We ran rev-vdW-DF2//r²SCAN+rVV10 on the etch step (*O)SiF3 + F2(g) → *OF + SiF4(g) (F2 breaking the last Si-O back bond; once the site has reacted with 1 HF) on α-quartz SiO2(0001) with 9.7 geminal silanols per nm² (1.44 nm² cell) (remark: not checked against measurements) and found that its relative energy of the separated products (separated reactants = 0) is -0.98 eV.
When the gas-phase ligand exchange TiH3Cl + SiH4 → TiH4 + SiH3Cl is calculated with CCSD(T)//ωB97X-D3(BJ) (remark: not checked against measurements; the saddle lies below the separated products; its basis overbinds saddles with such heavy atoms, so the barrier is probably too low), the enthalpy of activation at 298 K (singlet pathway, from separated reactants) is 89.0 kJ/mol.
When an N atom (in C4H12HfN2; bonded to 2 C and Hf) of the adsorbed product of the step Hf(NMe2)3* → Hf(NMe2)2* + NMe2* (earlier: Hf(NMe2)4 dissociates at its bond to NMe2) on bare, unpassivated (-111) surface of the monoclinic polymorph of HfO2 (at a coverage of 0.76/nm²) is calculated with PBEsol ΔSCF on r²SCAN+rVV10 geometries (remark: its lab check passed, but had no case like this; the product may have lower forms), the N 1s binding energy (referenced to the vacuum level of the adsorbate-free surface, calibrated to one measured line) is 402.96 eV.
When the third intermediate in the aqueous cleavage of the Si-Si bond of SiF3-Si(SiH3)(GeH3)2 (a cluster model of SiGe) by HF2⁻ (3 further explicit waters, etchant at 1 mol/L, associative path; at this point: with the bond broken and a new group on the center) is calculated with ωB97M-V/SMD//B3LYP-D4, the partial charge on the central Si from IAO population analysis is 2.10 e and the partial charge on the leaving silicon from intrinsic atomic orbital analysis is -0.37 e.
We ran PBEsol on HSE06 geometries on Hf on Ge's site next to Si on Ge's site in α-quartz GeO2 [P3121] (charge +1, spin 1/2, about C1 symmetry, nucleus: O with 1 Ge at 1.74 Å and 1 Hf at 1.91 Å, 3.1 Å from the atom with the most spin) (remark: HSE06, which gave the structure, may spread the hole too far) and found that its isotropic ¹⁷O HFCC is -2.87 MHz, its A_dip(¹⁷O) (A∥ = A_iso + 2A_dip) is -10.0 MHz, its nuclear quadrupole coupling constant of ¹⁷O is -4.42 MHz and its ∫(ρ↑ − ρ↓) dV over the atom's Voronoi cell is 0.066 electrons.
When the etch step *ZnF + HF(g) → *ZnF-F + H (on 1 O), where F is shared with Zn and Zn (HF splitting its H-F bond) on fluorinated wz-ZnO(0001), 5.6 bridging F/nm² (initial-state d(Zn–O) = 1.93, 1.93, 1.94 Å, d(Zn–F) = 2.07 Å, 1.08 nm² surface cell) is calculated with r²SCAN+rVV10 (remark: the polar slab has an unscreened field), the d(Zn–F) of the new bond in the product is 2.12 Å.
When HCl* → Cl* + H* on CoSi2(111), Si termination, N precoverage 5.4 nm⁻² (periodic surface cell of 1.12 square nanometres) is calculated with harmonic transition-state theory on optB88-vdW//rev-vdW-DF2 (remark: the same calculation in rev-vdW-DF2 missed its lab check on clean surfaces' barriers; the surface itself rearranges; the layer rearranges into a lower form than its reference; counts from the reactant's rearranged layer; may include a further rebuilding of the surface; the layer is metastable), the base-10 logarithm of the per-site reverse rate constant in s⁻¹ at 300 °C and unit coverages is 3.2.
We ran r²SCAN + T-matrix and Boltzmann transport on F_i in zincblende aluminum monophosphide [#216] (1E20 defects/cc, defect charge -1, free-carrier scattering off) (remark: this method missed its lab check on dopants that give free carriers; the defect's scattering is probably a little low; rough, as an atom is too loosely held to be harmonic) and found that its LTC at 300 K with the defect modelled as massless and altering only the interatomic force constants is 48.0 W m⁻¹ K⁻¹.
When Sr_Al in wurtzite aluminium nitride [#186] (spin magnetic moments of 2 and 1 μB in charge states +1 and 0, respectively) is calculated with r2SCAN (remark: such barriers missed their lab check, and real ones can be far lower), the hole capture barrier E_b (classical, CCD, initial charge state q = 0) is 0.01 eV and the Marcus-theory energy barrier to hole capture, initial charge 0 is 0.01 eV.
We ran DD-PBE0 on HSE06 geometries on Ru_Al in α-aluminum(III) oxide [#167] (charge 0, spin 1/2, about C3 symmetry, nucleus: Al with 6 O at 1.84 to 2.02 Å, 2.67 Å from the atom with the most spin) and found that its ²⁷Al nuclear quadrupole coupling constant (NQCC) is 4.15 MHz and its ∫(ρ↑ − ρ↓) dV over the atom's Voronoi cell is 0.001 electrons.
When an O atom (bonded to 4 Zn; 3.41 Å from the defect) at interstitial H (charge +1; as a hydroxyl; nearest metals Zn at 2.4 Å, Zn at 2.4 Å, Zn at 2.6 Å, Zn at 2.6 Å and In at 2.7 Å) in amorphous InZnO_x (In/Zn = 1/5) is calculated with r2SCAN (remark: not checked against measurements; a learned potential made the glass; without the cell's charged background, about 0.2 eV higher per unit of positive charge; with the core hole its sign may differ), the initial-state contribution to the O 1s binding energy shift from the average over O atoms in the defect-free film is 0.13 eV and the O 1s binding energy shift in the initial-state approximation, relative to the same atom without the defect is 0.10 eV.
We ran HSE06 on r²SCAN geometries on ZnO (P63mc) with Mo on 6.25% of the Zn sites (2.6×10²¹ cm⁻³) (periodic array of neutral dopants, at the undoped r2SCAN lattice, site symmetry m, no spin-orbit coupling) (remark: this method missed its lab check; another form is close in energy, and other methods may prefer it; the Fermi level is uncertain) and found that its E_F − E_V is 3.989 eV and its increase in the optical gap ΔE_g,opt is 1.689 eV.
When gaseous Sb(NEtMe)2(OH) (name: bis(ethylmethylamido)(hydroxo)antimony) is calculated with ωB97X-D3(BJ), the ZPE is 6.411 eV.
When a free-standing 0.97 nm diameter [10-10] nanowire of NbSi2 (niobium disilicide) [#180] (42-atom Nb14Si28 repeat unit, axial transport at 300 K) is calculated with RPBE on rescaled r²SCAN geometries (remark: not checked against measurements), the ballistic conductance G with a rigid -0.2 eV shift of the Fermi level is 2.95 G₀, the ballistic conductance G with a rigid -0.1 eV shift of the Fermi level is 2.84 G₀, the ballistic conductance G with a rigid +0.1 eV shift of the Fermi level is 2.60 G₀ and the ballistic conductance G with a rigid +0.2 eV shift of the Fermi level is 2.95 G₀.
When Si–N scission by 2 HF(aq) in the Si(CH3)(OH)2-NHSiH3 cluster representing SiCN (extra explicit H2O: 3, etchant: 1 mol/L, preassociated, mechanism: associative) is calculated with ωB97M-V/SMD//B3LYP-D4 (remark: this method missed its lab check; the change with temperature is unreliable; ωB97M-V's Si-N barriers are far below those from measured etch rates), the activation free energy at 80 °C (largest rise from the reactants or any earlier minimum) is 49.6 kJ/mol and the log10(k_Eyring/s⁻¹) per bond at 80 °C with 1 mol/L pre-associated etchant is 5.5.
We ran PBEsol with a finer k-mesh on r²SCAN+rVV10 geometries on a short-circuited Mo(110)/wurtzite Al0.67Sc0.33N(0001)/Mo(110) capacitor (8 cation planes thick, ordered alloy with zigzag chains of the rarer cation, bcc Mo strained to fit the film, abrupt single-domain model, with 1 N removed and 1 O added for each outermost cation at its top interface, at the bottom electrode) (remark: the same calculation in r2SCAN+rVV10 missed its lab check; includes any change in the interface's bonding) and found that its n-type SBH difference between polarization states (away from minus toward the electrode) is -0.54 eV.
We ran harmonic transition-state theory on r²SCAN+rVV10//rev-vdW-DF2 on the surface reaction RhO(ads) → Rh(ads) + O(ads) on Rh(100) (remark: the same calculation in rev-vdW-DF2 missed its lab check on barriers) and found that its log10 of the rate constant of the forward reaction in s⁻¹ at 200 °C is 10.4, its log10 of the rate constant of the forward reaction in s⁻¹ at 300 °C is 10.8, its log10 of the rate constant of the forward reaction in s⁻¹ at 400 °C is 11.2 and its base-10 logarithm of the per-site reverse rate constant in s⁻¹ at 300 °C and unit coverages is 9.1.
We ran r²SCAN on r²SCAN+rVV10 geometries on the reaction Ta-N + CH3OH → Ta-OCH3 + H-N of one molecule with one Ta-N bond in amorphous-phase Ta3N5 (at one 1.91 Å bond selected for low product energy, attacked Ta coordinated by 6 N, leaving N by 3 Ta, Ta–N–Ta angles of 95° and 112° to the breaking bond) (remark: the same calculation in r2SCAN+rVV10 missed its lab check on reaction energies; a learned potential made the glass; other bonds change too; the search is unsure in glasses with a metal; the molecule falls apart with no barrier; the attacked bond doesn't fully break) and found that its reaction energy relative to the gas-phase molecule and the pristine glass (negative = exothermic) is 0.54 eV.
When VSi2 (vanadium disilicide) [#180] (C40-type structure, fully relaxed shear deformation in the (0001)[01-10] system) is calculated with r2SCAN, the elastic strain energy per atom at a shear strain of 21% is 230.6 meV/atom, the elastic strain energy per atom at a shear strain of 22.8% is 263.1 meV/atom and the elastic strain energy per atom at a shear strain of 24.5% is 290.1 meV/atom.
When the entrance-channel complex of the protolysis Ti(CH3)Cl3(g) + HN(CH3)2(g) → Ti(N(CH3)2)Cl3(g) + CH4(g) (singlet state) is calculated with ωB97X-D3(BJ), the S − S(separated reactants) at 298 K and 1 bar is -172.8 J/(mol K) and the sum of Hirshfeld atomic charges Σq over the fragment from reactant 1 is -0.24 e.
We ran r²SCAN-D4//ωB97X-D3(BJ) on the gas-phase dissociative electron attachment e⁻ + Pt(CO)3(NMe3) → Pt(CO)2(NMe3)⁻ (as loosely held pieces) + CO (remark: not checked against measurements) and found that its thermochemical reaction threshold ΔE(0 K) is 0.28 eV.
We ran r²SCAN+rVV10 on a gain peak (mostly the antisymmetric C-H stretch of CH3 bonded to C; the higher in wavenumber of 2 such) in the infrared difference spectrum (after less before, reacting groups only, field normal to the surface, 20 cm-1 line width) of the step Si-H* + Ir(acac)3 → Si-Ir(acac)2* + Hacac on (2×1)-reconstructed Si(100) surface with each dimer atom capped by a single H (slab model with a cell area of 1.2 nm²) (remark: not checked against measurements; the product may have lower forms) and found that its IR intensity increase ΔI per cell, as one line of the same peak height is 2.6 km/mol.
When B-doped diamond (Fd-3m) with [B] = 5.5×10²¹ cm⁻³ (3.12 at.% on C sites) (periodic neutral impurities, r2SCAN lattice of the undoped host, spin-orbit coupling neglected) is calculated with TASK on r²SCAN geometries (remark: not checked against measurements), the shift of the valence band maximum on doping, referenced to the host atomic cores is 0.403 eV, the fraction of spectral weight preserved at the valence band edge is 95 %, the percentage contribution of boron to the valence band maximum (VBM) is 5.6 %, the dopant-induced CB edge shift (host-core reference) is 0.268 eV, the conduction-band-edge spectral weight after doping is 98 % and the percentage contribution of boron to the conduction band minimum (CBM) is 2.2 %.
When O interstitial in amorphous In-Ga-Zn-O (In:Ga:Zn = 4:2:3) (avg. over sites) is calculated with DD-PBE0 (remark: a learned potential made the glass; not checked against measurements; it may sooner change its charge at most sites; a lower hop is often missed), the lowest single-hop barrier (charge 0, the O-O bond passes to another pair of O) is 1.41 eV.
We ran HSE06 at r²SCAN's lattice on F on O's site next to a vacancy of Si in Si2N2O [Cmc21] (charge -1, C1 symmetry) and found that its d(F–Si) at the defect is 1.577 Å.
We ran r²SCAN ΔSCF on r²SCAN+rVV10 geometries on a Cl atom (in Cl2Ga; bonded to Ga, and to Ta of the surface; one of 2 alike) of reacted GaCl3 (split into Cl2Ga (on Ta) and Cl (on Ta)) on clean, distorted cubic TaN(100) surface (at a coverage of 0.65/nm²) (remark: its lab check passed, but had no case like this; the thin slab distorts; the surface is metastable, as it has a lower form; the slab is probably too thin, so it may be 0.4 eV off; other products may be lower) and found that its E_B(Cl 2p3/2) (E_F = 0, calibrated to one experimental line) is 199.01 eV.
We ran LAK on r²SCAN geometries on an O atom (bonded to 3 Ga at 1.83 to 1.92 Å) in a-InGaZnO (In:Ga:Zn = 1:3:2) (no defects, quench #8) (remark: such values missed their lab check; a learned potential made the glass) and found that its oxygen-17 quadrupolar coupling C_Q is 6.27 MHz.
When an O atom (bonded to 2 Si at 1.59 to 1.72 Å with an angle of 133°; 2.3 Å from the defect's centre; 1.2 Å into the amorphous SiO2 from the interface) at interstitial H (charge -1; 0.1 Å into the Si0.75Ge0.25 from the interface) in a stack of SiO2 on Si0.75Ge0.25(110) biaxially strained to the Si lattice constant is calculated with HSE06 ΔSCF (remark: atoms' shifts narrowly missed their lab check; one small model of the interface), the defect-induced shift in the O 1s binding energy of the same atom is -1.31 eV.
We ran PBEsol on rescaled r²SCAN geometries on a free-standing 1.12 nm thick (110) film of W [Im-3m] (5 atomic layers, with 7 N atoms/nm² adsorbed in an ordered layer on the top face, 300 K, current along [1-1-1]) (remark: not checked against measurements) and found that its Sharvin conductance per width G_Sh/W at a Fermi-level offset of -0.2 eV is 12.2 G₀/nm, its Sharvin conductance per width G_Sh/W at a Fermi-level offset of -0.1 eV is 12.6 G₀/nm, its Sharvin conductance per width G_Sh/W at a Fermi-level offset of +0.1 eV is 12.1 G₀/nm and its Sharvin conductance per width G_Sh/W at a Fermi-level offset of +0.2 eV is 13.1 G₀/nm.
When the reaction Co(Me-amd)2(g) + 21/10 (CH3)3CNH2(g) → Co(s) + 21/10 CH3C(CH2)NH2(g) + 14/5 CHCNH2(g) + 3/5 N2(g) + 9/2 CH4(g) (Me-amd: N,N'-dimethylacetamidinate) is calculated with r²SCAN+rVV10//rev-vdW-DF2 (remark: this method missed its lab check, putting depositions too far uphill), the electronic energy change of the reaction, ΔE is 6.50 eV, the reaction Gibbs energy at 200 °C with all gaseous species at partial pressures of 1 bar is 0.78 eV, the reaction Gibbs energy at 300 °C with all gaseous species at partial pressures of 1 bar is -0.28 eV and the reaction Gibbs energy at 400 °C with all gaseous species at partial pressures of 1 bar is -1.33 eV.
We ran r²SCAN+rVV10 on a Pca2_1-phase Hf0.5Zr0.5O2(001) slab between two ZrN(001) contacts held at the same potential (8 cation planes thick, ordered alloy, rock-salt ZrN strained to fit the film, abrupt single-domain model, polarization counted from cubic fluorite, polarized from bottom to top, with one O moved from the film's outermost layer into the electrode at the top interface, one per 53 Å², neutral cell, planes counted from the interface that the polarization points away from) (remark: not checked against measurements) and found that its defect-induced band-edge shift in cation plane 7 (referenced to E_F) is -0.03 eV and its defect-induced band-edge shift in cation plane 8 (referenced to E_F) is 0.44 eV.
When the gas-phase protolysis Ru(CH3)Cp(CO)2 + CH3CH2OH → Ru(CH3CH2O)Cp(CO)2 + CH4 is calculated with PBE0-D3(BJ)//ωB97X-D3(BJ) (remark: the same calculation in ωB97M-V missed its lab check on activation energies), the enthalpy of activation at 298 K (singlet pathway, from separated reactants) is 195.1 kJ/mol.